{"compound": "hydroxylated monoclinic HfO2(-111), with 2.3 terminal OH and 2.3 bridging OH per nm²", "system": "band of the symmetric C-H stretch of CH3 bonded to Al (one mode per cell) at the reacting site after the step O-H* + AlMe3 → O-AlMe2* + CH4, 1.3 nm² cell", "method": "rev-vdW-DF2", "remark": "not checked against measurements; the product may have lower forms", "IIR per cell (E ⊥ surface) [km/mol]": 4.6}
{"compound": "amorphous InGaZnO4 with 6.9 OH per nm²", "system": "band of the antisymmetric Si-Cl stretch of Cl bonded to Si (2 modes per cell) at the reacting site after the step O-Si(SiCl3)Cl2* + H2O → O-Si(SiCl3)Cl(OH)* + HCl (earlier: Si2Cl6 binds at O-H and loses Cl as HCl; SiCl3 = trichlorosilyl), 1.2 nm² cell", "method": "rev-vdW-DF2", "remark": "not checked against measurements; one small patch, and a learned potential made the glass; the product may have lower forms", "IIR per cell (E ⊥ surface) [km/mol]": 110}